Formula, Case, Theory, Remark, Thermochemical threshold energy at 0 K [eV]
gas-phase dissociative electron attachment e⁻ + Rh(thd)(CO)2 → Rh(CO)2⁻ + thd, "thd: 2,2,6,6-tetramethyl-3,5-heptanedionato", ωB97M-V//ωB97X-D3(BJ), not checked against measurements, 2.40